Computed values

Within transition-state theory on HSE06-D3(BJ)//r²SCAN+rVV10, the reaction O-H* + CoCp2 → O-Co(C5H5)* + CpH (CoCp2 = bis(cyclopentadienyl)cobalt) at a full inhibitor layer of bis(dimethylamino)dimethylsilane (bound by SiMe2(NMe2)2 + H* → SiC4H12N* + C2H7N; 2.1 per nm²) on amorphous SiO2 with 4.1 OH per nm² (1.45 nm² cell, gas at 10 Pa) (remark: not checked against measurements; one patch of a glass that a learned potential made; the slab has a lower form; with estimated vibrations) is found to have an Arrhenius E_a of the reaction from the adsorbed state at 250 °C of 2.62 eV, a log10 of the rate constant from the adsorbed state in s⁻¹ at 250 °C of -14.1, a log10 of the reverse rate constant in s⁻¹ at 250 °C of 0.3 and a log10 γ (γ = reaction probability per collision) at 250 °C of -24.0.

The reaction Hf(NMe2)4 → C8H23HfN4* + H* (by C-H scission; Hf(NMe2)4 = tetrakis(dimethylamido)hafnium) at a full inhibitor layer of pivalic acid (bound by tBuCOOH → C5H9O2* + ½ H2; 3.4 per nm²) on bare Cu(111) surface (1.48 nm² periodic slab, gas held at 10 Pa) was studied in transition-state theory on optB88-vdW//r²SCAN+rVV10 (remark: not checked against measurements; the inhibitors move aside, over an unknown barrier; with estimated vibrations), where its Arrhenius E_a of the reaction from the adsorbed state at 250 °C equals 1.72 eV, its log10 of the rate constant from the adsorbed state in s⁻¹ at 250 °C equals -6.7 and its log10 γ (γ = reaction probability per collision) at 250 °C equals -19.2.

Within transition-state theory on HSE06-D3(BJ)//r²SCAN+rVV10, the reaction N-H* + MoO2Cl2 → N-MoO2Cl* + HCl at a full inhibitor layer of benzenethiol (bound by PhSH + NH2* → C6H5S* + NH3; 3.4 per nm²) on amorphous Si3N4 with 4.3 NH2 and 4.3 NH per nm² (1.16 nm² cell, gas at 10 Pa) (remark: not checked against measurements; its edge-sharing tetrahedra may be unusually reactive; one patch of a glass that a learned potential made; the slab has a lower form; with estimated vibrations) is found to have an Arrhenius E_a of the reaction from the adsorbed state at 400 °C of 1.47 eV, a log10 of the rate constant from the adsorbed state in s⁻¹ at 400 °C of 2.2, a log10 of the reverse rate constant in s⁻¹ at 400 °C of 9.2 and a log10 γ (γ = reaction probability per collision) at 400 °C of -9.4.

Within transition-state theory on r²SCAN+rVV10, the reaction [C4H10O3P]* + Ru(tmm)(CO)3 → [C4H10O3P]Ru(tmm)(CO)2* + CO (Ru(tmm)(CO)3 = tricarbonyl(trimethylenemethane)ruthenium) at a full inhibitor layer of butylphosphonic acid (bound by BuPO3H2 + OH* → PC4H10O3* + H2O; 5.6 per nm²) on native copper oxide modeled as Cu2O(100) with 5.6 bridging OH nm⁻² (1.43 nm² periodic slab, gas held at 10 Pa) (remark: not checked against measurements; from a constrained structure, not a true saddle; with estimated vibrations) is found to have an Arrhenius E_a of the reaction from the adsorbed state at 250 °C of 7.03 eV, a log10 of the frequency factor for reaction of the adsorbed molecule in s⁻¹ at 250 °C of 12.9, a log10 of the rate constant from the adsorbed state in s⁻¹ at 250 °C of -54.8 and a log10 γ (γ = reaction probability per collision) at 250 °C of -69.9.

The reaction hexyne → C6H9* + H* (by C-H scission; hexyne = 3-hexyne) on bare Co(0001) surface (0.84 nm² periodic slab, gas held at 10 Pa) was studied in transition-state theory on r²SCAN+rVV10 (remark: this method missed its lab check on sticking probabilities), where its Arrhenius E_a of the reaction from the adsorbed state at 250 °C equals 0.51 eV, its log10 of the frequency factor for reaction of the adsorbed molecule in s⁻¹ at 250 °C equals 13.4, its log10 of the rate constant from the adsorbed state in s⁻¹ at 250 °C equals 8.5, its log10 of the reverse rate constant in s⁻¹ at 250 °C equals 8.7 and its log10 γ (γ = reaction probability per collision) at 250 °C equals 0.0.

The reaction O-H* + Ru(C6H6)(chd) → O-Ru(C6H6)(chd·H)* (Ru(C6H6)(chd) = (benzene)(1,3-cyclohexadiene)ruthenium) on amorphous Al2O3 with 7.2 OH per nm² (1.11 nm² cell, gas at 10 Pa) was studied in transition-state theory on ωB97M-V//r²SCAN+rVV10 (remark: r2SCAN+rVV10 missed its lab check on sticking probabilities; a lower path may exist; includes a surface proton's move; one patch of a glass that a learned potential made; other bonds change too; the slab has a lower form), where its Arrhenius E_a of the reaction from the adsorbed state at 250 °C equals 0.86 eV, its log10 of the rate constant from the adsorbed state in s⁻¹ at 250 °C equals 2.9 and its log10 of the site-normalised forward rate (s⁻¹) at 250 °C, reverse step neglected equals -1.2.

Within transition-state theory on optB88-vdW//r²SCAN+rVV10, the reaction O-H* + Hf(MeCp)2Me(OMe) → O-Hf(MeCp)2Me* + MeOH (Hf(MeCp)2Me(OMe) = methoxo(methyl)bis(methylcyclopentadienyl)hafnium) at a full inhibitor layer of aniline (bound by aniline + OH* → C6H6N* + H2O; 4.2 per nm²), less one molecule per cell, on amorphous HfO2 surface bearing 6.7 OH groups per nm² (1.19 nm² periodic slab, gas held at 10 Pa) (remark: not checked against measurements; a surface atom is drawn up, over an unknown barrier; an unconfirmed saddle; one patch of a glass that a learned potential made; with estimated vibrations) is found to have an Arrhenius E_a of the reaction from the adsorbed state at 250 °C of 1.97 eV, a log10 of the rate constant from the adsorbed state in s⁻¹ at 250 °C of -8.1, a log10 of the reverse rate constant in s⁻¹ at 250 °C of 6.6 and a log10 γ (γ = reaction probability per collision) at 250 °C of -17.1.

Within transition-state theory on r²SCAN+rVV10, the reaction Mo(CO)6 → Mo(CO)5* + CO* at a full inhibitor layer of 3-hexyne (bound by hexyne → C6H9* + ½ H2; 3.4 per nm²) on bare W(110) surface (1.48 nm² periodic slab, gas held at 10 Pa) (remark: not checked against measurements; a structure isn't fully relaxed; from a constrained structure, not a true saddle; with estimated vibrations) is found to have an Arrhenius E_a of the reaction from the adsorbed state at 250 °C of 1.93 eV, a log10 of the frequency factor for reaction of the adsorbed molecule in s⁻¹ at 250 °C of 10.0, a log10 of the rate constant from the adsorbed state in s⁻¹ at 250 °C of -8.6 and a log10 of the site-normalised forward rate (s⁻¹) at 250 °C, reverse step neglected of -17.3.

The reaction MoO2Cl2 → MoOCl2* + O* at a full inhibitor layer of butanethiol (bound by BuSH → C4H9S* + ½ H2; 5.7 per nm²) on bare Ru(0001) surface (1.57 nm² periodic slab, gas held at 10 Pa) was studied in transition-state theory on optB88-vdW//r²SCAN+rVV10 (remark: not checked against measurements; from a constrained structure, not a true saddle; the inhibitors move aside, over an unknown barrier; the top may be a constrained point on the way into the layer; with estimated vibrations), where its Arrhenius E_a of the reaction from the adsorbed state at 400 °C equals 2.08 eV, its log10 of the rate constant from the adsorbed state in s⁻¹ at 400 °C equals -3.0, its log10 of the reverse rate constant in s⁻¹ at 400 °C equals -1.2 and its log10 of the site-normalised forward rate (s⁻¹) at 400 °C, reverse step neglected equals -10.7.

The reaction O-H* + HfCl4 → O-HfCl3* + HCl at a full inhibitor layer of (dimethylamino)trimethylsilane (bound by SiMe3(NMe2) + H* → SiC3H9* + C2H7N; 2.7 per nm²) on amorphous WO3 with an OH density of 4.1 nm⁻², as a model of native W oxide (1.46 nm² periodic slab, gas held at 10 Pa) was studied in transition-state theory on ωB97M-V//r²SCAN+rVV10 (remark: not checked against measurements; from a constrained structure, not a true saddle; one patch of a glass that a learned potential made; the true top may be higher; with estimated vibrations), where its Arrhenius E_a of the reaction from the adsorbed state at 250 °C equals 1.47 eV, its log10 of the rate constant from the adsorbed state in s⁻¹ at 250 °C equals -2.4 and its log10 γ (γ = reaction probability per collision) at 250 °C equals -15.4.